PBEsol at r2SCAN's lattice predicts that a silicon–aluminum defect pair (Si_Hf–Al_Si) in hafnon (HfSiO4) (charge -2, C1 symmetry, local vibrational mode: the highest of 2, in a phonon gap) (remark: its lab check passed, but had no case like this) has a ν_harm of 812 cm⁻¹.
r2SCAN+rVV10 gives the band of the umbrella of CH3 bonded to N (6 modes per cell) at the reacting site after the step O-H* + Hf(NMe2)4 → O-Hf(NMe2)3* + HNMe2 on Si0.5Ge0.5(100), with OH on each dimer's Si and H on its Ge, on alternate sides of the row (1.2 nm² cell) (remark: one random arrangement of the alloy; the product may have lower forms) an intensity-weighted mean harmonic frequency of 1450 cm⁻¹ and a ν̃_harm with H replaced by ²H of 1100 cm⁻¹.
rev-vdW-DF2 predicts that the band of the rock of CH3 bonded to N (mixed with the antisymmetric N-C stretch of CH3 bonded to N; the 2nd highest in wavenumber of 4 such; 2 modes per cell) at the reacting site before the step O-H* + O-SiMe2(NMe2)* → (O)2SiMe2* + HNMe2 (earlier: SiMe2(NMe2)2 binds at O-H and loses NMe2 as HNMe2) on amorphous SiO2 surface with 4.1 OH groups per nm² (A_cell = 1.5 nm²) (remark: such values missed their lab check in r2SCAN+rVV10; one small patch, and a learned potential made the glass) has an intensity-weighted mean harmonic frequency of 1142 cm⁻¹.
rev-vdW-DF2 predicts that the band of the in-plane vibration of H bonded to three Mo (the lower in wavenumber of 2 such; one mode per cell) at the reacting site before the step OMe* + H* → MeOH (earlier: MeOH dissociates at a bond to H) on adsorbate-free Mo(110) (A_cell = 1.1 nm²) (remark: such values missed their lab check in r2SCAN+rVV10) has a ν̃_harm of 773 cm⁻¹.
r2SCAN predicts that a nitrogen–germanium defect pair (N_i–Ge_Al) in wurtzite AlN (charge 0, Cs symmetry, local vibrational mode: the only one, an asymmetric N-N-Ge stretch) has a ν_harm of 1142 cm⁻¹, a harmonic wavenumber after ¹⁴N → ¹⁵N isotopic substitution at the defect N atom of 1119 cm⁻¹ and a harmonic wavenumber ν̃ with one nitrogen-14 atom 1.48 Å from the defect's nitrogen replaced by nitrogen-15 of 1129 cm⁻¹.
rev-vdW-DF2 predicts that the band of the scissor of NH2 bonded to Si (mixed with the scissor of NH2 bonded to Hf; one mode per cell) at the reacting site before the step N-Hf(NH2)(NMe2)2* + NH3 → N-Hf(NH2)2(NMe2)* + HNMe2 (earlier: Hf(NMe2)4 binds at N-H and loses NMe2 as HNMe2, then NH3 replaces the grafted group's NMe2 with NH2, releasing HNMe2) on β-Si3N4(0001) with 6.0 NH2/nm² and 6.0 NH/nm² (A_cell = 1.5 nm²) (remark: such values missed their lab check in r2SCAN+rVV10) has a ν̃_harm of 1499 cm⁻¹.
r2SCAN gives a silicon–aluminum defect pair (Si_Hf–Al_Hf) in o-HfO2 (Pca2_1, #29) (charge -1, C1 symmetry, local vibrational mode: the 2nd highest of 3, mainly a stretch of O-Si) (remark: its lab check passed, but had no case like this) a ν_harm of 888 cm⁻¹, a harmonic frequency with the defect's ²⁸Si replaced by ³⁰Si of 884 cm⁻¹ and a ¹⁸O-labelled mode wavenumber in the harmonic approximation (label replacing one ¹⁶O at 1.66 Å from the Si of the defect) of 858 cm⁻¹.
rev-vdW-DF2 predicts that the band of the antisymmetric Ru-O stretch of O bonded to two Ru (one mode per cell) at the reacting site after the step RuO4 → RuO3* + O* on adsorbate-free Ru(0001) (A_cell = 1.0 nm²) (remark: such values missed their lab check in r2SCAN+rVV10; the product may have lower forms) has a ν̃_harm of 469 cm⁻¹.
rev-vdW-DF2 gives the band of the C-H stretch of CH bonded to two C, Ir and Pt (mixed with the symmetric C-H stretch of CH3 bonded to Pt; one mode per cell) at the reacting site after the step Pt(MeCp)Me3 → C9H15Pt* + H* (Pt(MeCp)Me3 dissociates at a C-H bond of the ring's methyl) on Ir(111), with a quarter layer of O in fcc hollows (2×2) (1.0 nm² cell) (remark: such values missed their lab check in r2SCAN+rVV10; the product may have lower forms) a ν̃_harm of 2929 cm⁻¹.
r2SCAN+rVV10 predicts that the band of the Rh-Si stretch of Si bonded to three C and Rh (mixed with the skeletal bend at Si bonded to three C and Rh; one mode per cell) at the reacting site after the step SiMe3(NMe2) → SiMe3* + NMe2* on adsorbate-free Rh(111) (A_cell = 1.0 nm²) (remark: such values missed their lab check in r2SCAN+rVV10; the product may have lower forms) has a ν̃_harm of 312 cm⁻¹ and a ν̃_harm with H replaced by ²H of 289 cm⁻¹.
HSE06 at r2SCAN's lattice gives nitrogen replacing selenium (N_Se) in zinc-blende ZnSe (charge -1, Td symmetry, local vibrational mode: the only one, 3-fold degenerate) a vibrational wavenumber in the harmonic approximation using a cell with 64 sites and a single k point of 553 cm⁻¹.
HSE06 at r2SCAN's lattice gives a nitrogen–sulfur defect pair (N_i–S_C) in 4H-SiC (4H polytype, charge +1, C1 symmetry, local vibrational mode: the highest of 2 found about its light atoms, an asymmetric C-N-Si stretch) a ν_harm of 1340 cm⁻¹.
PBEsol at r2SCAN's lattice predicts that a vacancy–boron defect pair (V_As–B_Ga) in zinc-blende GaAs (charge +3, C3v symmetry, local vibrational mode: the highest of 2, 2-fold degenerate) has a vibrational wavenumber in the harmonic approximation using a cell with 64 sites and a single k point of 612 cm⁻¹.
rev-vdW-DF2 predicts that the band of the rock of CH3 bonded to N (the 2nd highest in wavenumber of 4 such; one mode per cell) at the reacting site after the step SiMe3(NMe2) → SiMe3* + NMe2* on adsorbate-free Cu(100) (A_cell = 1.0 nm²) (remark: such values missed their lab check in r2SCAN+rVV10; the product may have lower forms) has a ν̃_harm of 1102 cm⁻¹.
RPBE predicts that a nitrogen–aluminum defect pair (N_Ge–Al_Ge) in Ge-I (at the measured lattice, charge -2, Cs symmetry, local vibrational mode: the 3rd highest of 5) (remark: the cell may be too small) has a vibrational wavenumber in the harmonic approximation using a cell with 64 sites and a single k point of 334 cm⁻¹.
r2SCAN+rVV10 gives the band of the Mo-Cl stretch of Cl bonded to Mo (one mode per cell) at the reacting site after the step MoO2Cl2 → MoOCl2* + O* on bare Co(0001) (0.8 nm² cell) (remark: such values missed their lab check in r2SCAN+rVV10; the product may have lower forms) a ν̃_harm of 391 cm⁻¹.
r2SCAN gives a hydrogen–rhenium defect pair (H_i–Re_W) in 2H-WSe2 (2H polytype, at the measured lattice, charge +1, C2v symmetry, local vibrational mode: the 3rd highest of 3) a ν_harm of 848 cm⁻¹, a vibrational wavenumber in the harmonic approximation using a cell with 72 sites and a single k point of 849 cm⁻¹ and a harmonic frequency with the defect's H replaced by D of 602 cm⁻¹.
PBEsol at r2SCAN's lattice predicts that Ge on C's site next to O on C's site in C (Fd-3m) (charge -2, Cs symmetry, local vibrational mode: the only one found about its light atoms, mainly a stretch of C-O) has a ν_harm of 1640 cm⁻¹.
r2SCAN predicts that a hydrogen–carbon defect pair (H_i–C_As) in zinc-blende AlAs (charge 0, C3v symmetry, local vibrational mode: the 7th highest of 9, in a phonon gap) (remark: its lab check passed, but had no case like this) has a ν_harm of 295 cm⁻¹ and a harmonic wavenumber ν̃ with the defect's carbon-12 atom replaced by carbon-13 of 292 cm⁻¹.
PBEsol at r2SCAN's lattice predicts that a tin–lithium defect pair (Sn_Ga–Li_Ga) in wurtzite GaN (charge -1, Cs symmetry, local vibrational mode: the 3rd highest of 9, mostly of atoms other than the defect's Li) (remark: may lie within the host's longitudinal optical band) has a ν_harm of 730 cm⁻¹.
r2SCAN+rVV10 predicts that the band of the antisymmetric As-H stretch of AsH2 bonded to Si (one mode per cell) at the reacting site after the step AsH3(g) → AsH2* + H* (at the two atoms of one dimer (bare Si and bare Si)) on clean (001) surface of Si0.75Ge0.25, 2×1-reconstructed (A_cell = 2.4 nm²) (remark: the product may have lower forms) has a ν̃_harm of 2147 cm⁻¹, a 0→1 transition wavenumber (Morse oscillator estimate) of 2066 cm⁻¹ and a ν̃_harm with H replaced by ²H of 1529 cm⁻¹.
rev-vdW-DF2 gives the band of the twist of CH2 bonded to C and N (mixed with the wag of CH2 bonded to C and N; the higher in wavenumber of 2 such; one mode per cell) at the reacting site before the step O-SiH2(NEt2)* + H2O → O-SiH2(OH)* + HNEt2 (earlier: SiH2(NEt2)2 binds at O-H and loses NEt2 as HNEt2) on amorphous InGaZnO4 surface with 6.9 OH groups per nm² (A_cell = 1.2 nm²) (remark: such values missed their lab check in r2SCAN+rVV10; one small patch, and a learned potential made the glass) a ν̃_harm of 1316 cm⁻¹.
r2SCAN+rVV10 gives the band of the symmetric La-O stretch of OH bonded to Hf and two La (one mode per cell) at the reacting site after the step O-H* + O-HfCl3* → (O)2HfCl2* + HCl (earlier: HfCl4 binds at O-H and loses Cl as HCl) on hydroxylated hexagonal La2O3(0001) with 10.0 × 10¹⁴ OH per cm² (A_cell = 1.2 nm²) (remark: such values missed their lab check in r2SCAN+rVV10; one of several forms of this termination; the product may have lower forms; less sure, as it couples to atoms that were held) a ν̃_harm of 308 cm⁻¹ and a ν̃_harm with H replaced by ²H of 295 cm⁻¹.
RPBE at r2SCAN's lattice predicts that an oxygen–silicon defect pair (O_i–Si_Hf) in ordered Hf0.5Zr0.5O2 (Pc, #7) (polar orthorhombic phase, Hf and Zr in alternate (001) planes, charge -2, at a 3-fold site of O, C1 symmetry, local vibrational mode: the highest of 3 found about its light atoms, mainly a stretch of Si-O) (remark: its lab check passed, but had no case like this) has a ν_harm of 837 cm⁻¹.
rev-vdW-DF2 gives the band of the Si-H stretch of SiH bonded to three Si (2 modes per cell) at the reacting site before the step O-H* + O-MoO2Cl* → (O)2MoO2* + HCl (earlier: MoO2Cl2 binds at O-H and loses Cl as HCl) on (2×1)-reconstructed Si(100) surface with each dimer capped by one OH and one H and all OH on the same side of the row (A_cell = 1.2 nm²) an intensity-weighted mean harmonic frequency of 2087 cm⁻¹.
r2SCAN predicts that a zinc–nitrogen defect pair (Zn_In–N_O) in c-In2O3 (charge +3, C1 symmetry, local vibrational mode: the highest of 3) (remark: its lab check passed, but had no case like this) has a ν_harm of 1125 cm⁻¹ and a harmonic wavenumber after ¹⁴N → ¹⁵N isotopic substitution at the defect N atom of 1104 cm⁻¹.
PBEsol at r2SCAN's lattice gives P on Ga's site in zinc-blende GaP (F-43m) (charge 0, C3v symmetry, local vibrational mode: the 2nd highest of 3, mostly of atoms other than the defect's P, 2-fold degenerate, in a phonon gap) (remark: its lab check passed, but had no case like this) a vibrational wavenumber in the harmonic approximation using a cell with 64 sites and a single k point of 306 cm⁻¹.
rev-vdW-DF2 gives the band of the rock of CH3 bonded to Si (the highest in wavenumber of 3 such; 3 modes per cell) at the reacting site before the step SiMe3* → SiMe2* + Me* (earlier: SiMe3(NMe2) dissociates at its bond to NMe2) on adsorbate-free Al(111) (A_cell = 1.1 nm²) (remark: such values missed their lab check in r2SCAN+rVV10) an intensity-weighted mean harmonic frequency of 816 cm⁻¹.
PBEsol predicts that the band of the antisymmetric Si-C stretch of CH3 bonded to Si (mixed with the rock of CH3 bonded to Si; one mode per cell) at the reacting site after the step SiMe3Cl → SiMe3* + Cl* on bare α-Al2O3(0001) (1.4 nm² cell) (remark: such values missed their lab check in r2SCAN+rVV10; other bonds also changed, which the equation doesn't show; the product may have lower forms) has a ν̃_harm of 674 cm⁻¹.
PBEsol at r2SCAN's lattice predicts that nitrogen replacing oxygen (N_O) in alpha-SnO (P4/nmm, #129) (charge -1, S4 but nearly D2d symmetry, local vibrational mode: the only one, 2-fold degenerate) (remark: its lab check passed, but had no case like this) has a ν_harm of 545 cm⁻¹.
r2SCAN predicts that a vacancy–phosphorus defect pair (V_In–P_In) in cubic InP (F-43m, #216) (charge -1, Cs symmetry, local vibrational mode: the 4th highest of 10 found about its light atoms, mostly of atoms other than the defect's P, in a phonon gap) (remark: its lab check passed, but had no case like this; further local modes may be missing) has a ν_harm of 284 cm⁻¹.
r2SCAN gives a tin–aluminum defect pair (Sn_Zn–Al_Zn) in wurtzite ZnO (charge +1, Cs symmetry, local vibrational mode: the highest of 7, mainly a stretch of O-Al) (remark: its lab check passed, but had no case like this; the structure may be metastable in r2SCAN) a ν_harm of 729 cm⁻¹ and a ¹⁸O-labelled mode wavenumber in the harmonic approximation (label replacing one ¹⁶O at 1.76 Å from the Al of the defect) of 706 cm⁻¹.